Simulation summary

Task: estimate the HSEsol result for SnPbSi2O8 in No. 65.
Answer: calculated direct band gap 2.710 eV

Q: What does LDA give for Sc6Bi2SbS3 in C2/m (remark: doubtful: it includes the strain energy of another functional's geometry)?
A: The formation energy referenced to the R-3m phases of Sc2BiS and Sc2SbS is 2.134 meV/atom.

Task: estimate the M08-HX result for CuCNSe in No. 186.
Answer: calculated direct band gap 5.106 eV

Q: What does GGA-PBEsol give for Rh4IrAl5 in No. 123?
A: The lowest optical phonon frequency at Γ (imaginary shown as negative) is 71.92 cm⁻¹, the e-ph resistivity at 300 K (I ∥ ab) is 5.239 μΩ·cm, the phonon-limited resistivity along the c axis at 300 K is 5.633 μΩ·cm, the electron-phonon coupling constant λ is 0.123 and the 300 K electron mean free path is 54.12 nm.

As measured, unstrained SiO2 (amorphous, fused silica) has a band gap of 9.0 eV (298 K).
Task: estimate the GGA-PBEsol result for β-cristobalite silica in No. 122 ([110] axis strained uniaxially by +1%).
Answer: calculated bandgap 5.75 eV

Task: estimate the HSEsol result for RuAgBi2O6 in No. 146 (remark: doubtful).
Answer: atomic volume 13.6 Å3/atom

Q: What does r2SCAN+SOC give for V8Pt in No. 139?
A: The heat of formation is -0.23 eV per atom.

Q: What does GGA-PBEsol give for Ta4Al2CN in No. 164?
A: The heat of formation is -0.66 eV per atom.

Q: What does r²SCAN give for ilmenite-type calcium stannate (under biaxial strain of -2% in the (0001) plane)?
A: The elastic strain energy is 10.57 meV/atom and the average in-plane stress (tensile positive) is -6.415 GPa.

Q: What does HSE06 give for Mg4ZnSe2Te3 in No. 160?
A: The calculated bandgap is 1.93 eV.

Task: estimate the r²SCAN result for Er2PdAg in No. 123 (remark: doubtful).
Answer: average Fermi velocity 1.782 10⁵ m/s

Q: What does optB86b-vdW give for MnFe2Si in Fm-3m (+2.4% shear strain between [110] and [001])?
A: The DOS within ~0.2 eV of E_F is 1.020 states/eV per atom, the average Fermi velocity is 1.290 10⁵ m/s, the spin polarization near the Fermi level is 98.40 % and the maximum local spin moment is 2.439 μ_B.

Q: What does AM05 give for K2PbZrTe4 in P2/m?
A: The lowest optical phonon frequency at Γ (imaginary shown as negative) is 26.46 cm⁻¹.

Task: estimate the PET-OMat-S (machine-learned potential) result for Mo2RuNi in No. 139.
Answer: G_H 113.9 GPa, E_VRH 297.4 GPa, C11 331.4 GPa, C12 235.9 GPa, C13 190.8 GPa and C33 391.7 GPa

Q: What does AM05 give for Ta2W3Ti4 in P-3m1?
A: The atomic volume is 16.0 Å3/atom.

Task: estimate the HSE06 result for B2AsSb in No. 160 (at the lattice parameters of B2PSb).
Answer: calculated bandgap 1.09 eV

Q: What does GGA-PBEsol give for In2Ga4AsP3Sb2 in No. 5 (at the lattice parameters of In2Al4AsP3Sb2) (remark: without LO-TO splitting)?
A: The top zone-centre optical mode is 324 cm⁻¹.

Q: What does GGA-PBEsol give for NaLuRuH6 in No. 216?
A: The lowest optical phonon frequency at Γ (imaginary shown as negative) is 143.8 cm⁻¹, the average ε_∞ is 5.619, the orientationally averaged refractive index in the long-wavelength limit is 2.370 and the birefringence Δn (n_e − n_o) is 0.000.

Task: estimate the vdW-DF3-opt2 result for KCa2TaO5 in No. 71 (remark: without LO-TO splitting).
Answer: top zone-centre optical mode 731 cm⁻¹

Q: What does r²SCAN give for Cd2AlPN4 in No. 31?
A: The harmonic mean of the directional hole effective masses is 1.329 m_0.

Task: estimate the mTASK result for Rb2NaLiTe2 in No. 115 (remark: doubtful).
Answer: harmonic mean of the directional hole effective masses 1.159 m_0

Task: estimate the r²SCAN result for ZnSc4Zr in No. 123.
Answer: DOS within ~0.2 eV of E_F 1.124 states/eV per atom, direction-averaged Drude plasma frequency 2.848 eV, Drude plasma frequency for light polarized in the basal plane 3.025 eV, ω_p ∥ c 2.457 eV, ρ × λ (directional average) 17.18 10⁻¹⁶ Ω m² and ab-plane ρ × λ 16.41 10⁻¹⁶ Ω m²

Task: estimate the r2SCAN+D3(BJ)-ATM result for ZrTa3O6 in No. 148.
Answer: effective mass of electrons 2.61 m_0

Q: What does r²SCAN give for ZnIn2GeN4 in No. 121 (remark: without LO-TO splitting)?
A: The top zone-centre optical mode is 698 cm⁻¹.

Task: estimate the LDA result for SnGeSi in P3m1 (+2% biaxial strain in the (0001) plane).
Answer: DOS within ~0.2 eV of E_F 0.053 states/eV per atom

Task: estimate the HSE06+D3(BJ) result for Ca2CdIBr5 in No. 8 ([010] axis strained uniaxially by +2.4%).
Answer: calculated direct band gap 3.984 eV, elastic strain energy 2.021 meV/atom and uniaxial normal stress (compression negative) 0.845 GPa

Task: estimate the r2SCAN-L result for HgSbP in Cm (+0.8% uniaxial strain along [010]).
Answer: DOS within ~0.2 eV of E_F 0.089 states/eV per atom

Task: estimate the MACE-MPA-0 (machine-learned potential) result for Pb2CdSnSe4 in No. 160 ([0001] axis strained uniaxially by -0.8%).
Answer: lowest optical phonon frequency at Γ (imaginary shown as negative) 38.24 cm⁻¹

Task: estimate the HSE06 result for TiPdAl in No. 194.
Answer: atomic volume 15.1 Å3/atom

Q: What does LDA+SOC give for Ca2CdSnN in P4/mmm?
A: The DOS within ~0.2 eV of E_F is 0.544 states/eV per atom.

Task: estimate the rVV10 result for BiRhCl6 in No. 5 (remark: without LO-TO splitting).
Answer: top zone-centre optical mode 294 cm⁻¹

Task: estimate the r2SCANh result for RbNa2CuO2 in I4mm.
Answer: calculated bandgap 2.95 eV